- Pb1 S1 Se1 Sn1 (space group Pm, no. 6), neutral missing sulfur atom (next to 1 Pb and 2 Sn), 32-atom supercell: r²SCAN+rVV10 calculated widest gap near the Fermi level 0.409 eV, calculated gap between filled and empty levels 0.409 eV
- Ba1 Br2 (space group P31m, no. 157), lanthanum-on-barium substitution (site 1 of 2), 1 of 9 replaced: MS2 calculated widest gap near the Fermi level 4.107 eV, calculated gap between filled and empty levels 0.000 eV